First-principles data

IrGa3 in Cmcm by r²SCAN → Drude plasma energy ħΩ_p 4.44 eV, √⟨v_F²⟩ 6.32 ×10⁵ m/s, product of resistivity and mean free path 16.9 ×10⁻¹⁶ Ω m², lowest plasma frequency ω_p 3.37 eV, maximum plasma frequency 5.02 eV, ρ_0λ along the best axis 13.5 ×10⁻¹⁶ Ω m²
Am2CePo3 in Immm by r2SCAN+rVV10 → Drude plasma energy ħΩ_p 1.71 eV, √⟨v_F²⟩ 2.35 ×10⁵ m/s, product of resistivity and mean free path 51.1 ×10⁻¹⁶ Ω m², lowest plasma frequency ω_p 1.05 eV, maximum plasma frequency 2.15 eV, ρ_0λ along the best axis 36.5 ×10⁻¹⁶ Ω m²
Pt7Ni5 in C2 by r²SCAN → Drude plasma energy ħΩ_p 4.26 eV, √⟨v_F²⟩ 3.00 ×10⁵ m/s, product of resistivity and mean free path 10.5 ×10⁻¹⁶ Ω m², lowest plasma frequency ω_p 3.93 eV, maximum plasma frequency 4.42 eV, ρ_0λ along the best axis 9.57 ×10⁻¹⁶ Ω m²
Pt6RhSc in P4/mmm by r²SCAN → Drude plasma energy ħΩ_p 4.96 eV, √⟨v_F²⟩ 3.88 ×10⁵ m/s, product of resistivity and mean free path 9.22 ×10⁻¹⁶ Ω m², lowest plasma frequency ω_p 4.71 eV, maximum plasma frequency 5.08 eV, ρ_0λ along the best axis 9.12 ×10⁻¹⁶ Ω m²
NiRhCuSb in F-43m by r²SCAN → Drude plasma energy ħΩ_p 6.21 eV, √⟨v_F²⟩ 5.92 ×10⁵ m/s, product of resistivity and mean free path 7.77 ×10⁻¹⁶ Ω m²
GaRh2CaGe in P4/nmm by r²SCAN → Drude plasma energy ħΩ_p 4.43 eV, √⟨v_F²⟩ 5.86 ×10⁵ m/s, product of resistivity and mean free path 15.4 ×10⁻¹⁶ Ω m², lowest plasma frequency ω_p 3.93 eV, maximum plasma frequency 4.66 eV, ρ_0λ along the best axis 13.5 ×10⁻¹⁶ Ω m²
NbV2MoTe8 in Pmm2 by r2SCAN+rVV10 → Drude plasma energy ħΩ_p 1.00 eV, √⟨v_F²⟩ 1.84 ×10⁵ m/s, product of resistivity and mean free path 102 ×10⁻¹⁶ Ω m², lowest plasma frequency ω_p 0.79 eV, maximum plasma frequency 1.29 eV, ρ_0λ along the best axis 61.5 ×10⁻¹⁶ Ω m²
PtZr3O in Cmcm by r²SCAN → Drude plasma energy ħΩ_p 3.23 eV, √⟨v_F²⟩ 3.63 ×10⁵ m/s, product of resistivity and mean free path 17.9 ×10⁻¹⁶ Ω m², lowest plasma frequency ω_p 2.80 eV, maximum plasma frequency 3.84 eV, ρ_0λ along the best axis 13.7 ×10⁻¹⁶ Ω m²
MnMoTa2 in Fm-3m by r²SCAN → Drude plasma energy ħΩ_p 5.60 eV, √⟨v_F²⟩ 7.05 ×10⁵ m/s, product of resistivity and mean free path 11.8 ×10⁻¹⁶ Ω m², current spin polarization -44 %
GaZrSc2O in P4/mmm by r²SCAN → Drude plasma energy ħΩ_p 3.67 eV, √⟨v_F²⟩ 3.60 ×10⁵ m/s, product of resistivity and mean free path 13.7 ×10⁻¹⁶ Ω m²
Pt5Fe in Amm2 by r²SCAN → Drude plasma energy ħΩ_p 5.64 eV, √⟨v_F²⟩ 4.70 ×10⁵ m/s, product of resistivity and mean free path 8.34 ×10⁻¹⁶ Ω m², lowest plasma frequency ω_p 4.40 eV, maximum plasma frequency 7.20 eV, ρ_0λ along the best axis 5.06 ×10⁻¹⁶ Ω m²
Ir5MoMg2B2 in P4/mbm by r²SCAN → Drude plasma energy ħΩ_p 3.67 eV, √⟨v_F²⟩ 5.71 ×10⁵ m/s, product of resistivity and mean free path 21.7 ×10⁻¹⁶ Ω m², lowest plasma frequency ω_p 2.86 eV, maximum plasma frequency 4.90 eV, ρ_0λ along the best axis 11.4 ×10⁻¹⁶ Ω m²
CrTlBr3 in Pm-3m by r2SCAN+U+rVV10 → Drude plasma energy ħΩ_p 2.47 eV, √⟨v_F²⟩ 6.44 ×10⁵ m/s, product of resistivity and mean free path 53.2 ×10⁻¹⁶ Ω m², current spin polarization 100 %
CaCuAl4 in Cmcm by r²SCAN → Drude plasma energy ħΩ_p 4.68 eV, √⟨v_F²⟩ 7.65 ×10⁵ m/s, product of resistivity and mean free path 18.6 ×10⁻¹⁶ Ω m², lowest plasma frequency ω_p 3.60 eV, maximum plasma frequency 5.61 eV, ρ_0λ along the best axis 13.7 ×10⁻¹⁶ Ω m²
Mn in Cmcm by r²SCAN → Drude plasma energy ħΩ_p 4.32 eV, √⟨v_F²⟩ 3.75 ×10⁵ m/s, product of resistivity and mean free path 10.9 ×10⁻¹⁶ Ω m², lowest plasma frequency ω_p 3.38 eV, maximum plasma frequency 5.60 eV, ρ_0λ along the best axis 7.63 ×10⁻¹⁶ Ω m²
LaAg8Sn3 in P3m1 by r²SCAN → Drude plasma energy ħΩ_p 3.46 eV, √⟨v_F²⟩ 5.35 ×10⁵ m/s, product of resistivity and mean free path 23.8 ×10⁻¹⁶ Ω m², lowest plasma frequency ω_p 3.14 eV, maximum plasma frequency 3.61 eV, ρ_0λ along the best axis 22.2 ×10⁻¹⁶ Ω m²
In6SrBa in P-6m2 by r²SCAN → Drude plasma energy ħΩ_p 4.03 eV, √⟨v_F²⟩ 6.10 ×10⁵ m/s, product of resistivity and mean free path 19.6 ×10⁻¹⁶ Ω m², lowest plasma frequency ω_p 3.49 eV, maximum plasma frequency 4.95 eV, ρ_0λ along the best axis 13.9 ×10⁻¹⁶ Ω m²
La2Ir3PdAl4 in P-4m2 by r²SCAN → Drude plasma energy ħΩ_p 3.83 eV, √⟨v_F²⟩ 4.26 ×10⁵ m/s, product of resistivity and mean free path 15.1 ×10⁻¹⁶ Ω m², lowest plasma frequency ω_p 3.06 eV, maximum plasma frequency 4.17 eV, ρ_0λ along the best axis 12.6 ×10⁻¹⁶ Ω m²
Sn4Sr3Sb in I4/mcm by r²SCAN → Drude plasma energy ħΩ_p 1.99 eV, √⟨v_F²⟩ 3.04 ×10⁵ m/s, product of resistivity and mean free path 41.5 ×10⁻¹⁶ Ω m², lowest plasma frequency ω_p 1.83 eV, maximum plasma frequency 2.07 eV, ρ_0λ along the best axis 40.3 ×10⁻¹⁶ Ω m²
RhNi2Te4 in P-1 by r²SCAN → Drude plasma energy ħΩ_p 2.98 eV, √⟨v_F²⟩ 4.07 ×10⁵ m/s, product of resistivity and mean free path 24.0 ×10⁻¹⁶ Ω m², lowest plasma frequency ω_p 2.49 eV, maximum plasma frequency 3.42 eV, ρ_0λ along the best axis 19.1 ×10⁻¹⁶ Ω m²
RhRuTiHf in F-43m by r²SCAN → Drude plasma energy ħΩ_p 4.61 eV, √⟨v_F²⟩ 3.80 ×10⁵ m/s, product of resistivity and mean free path 9.33 ×10⁻¹⁶ Ω m²
C15 Cr2Nb by r²SCAN → Drude plasma energy ħΩ_p 3.97 eV, √⟨v_F²⟩ 2.82 ×10⁵ m/s, product of resistivity and mean free path 9.97 ×10⁻¹⁶ Ω m²
MgRh3B in Imm2 by r²SCAN → Drude plasma energy ħΩ_p 4.88 eV, √⟨v_F²⟩ 4.01 ×10⁵ m/s, product of resistivity and mean free path 9.87 ×10⁻¹⁶ Ω m², lowest plasma frequency ω_p 3.21 eV, maximum plasma frequency 6.05 eV, ρ_0λ along the best axis 6.69 ×10⁻¹⁶ Ω m²
Pb2Cs3Cl9 in P-3m1 by r2SCAN+rVV10 → Drude plasma energy ħΩ_p 0.52 eV, √⟨v_F²⟩ 2.92 ×10⁵ m/s, product of resistivity and mean free path 547 ×10⁻¹⁶ Ω m², lowest plasma frequency ω_p 0.09 eV, maximum plasma frequency 0.64 eV, ρ_0λ along the best axis 369 ×10⁻¹⁶ Ω m²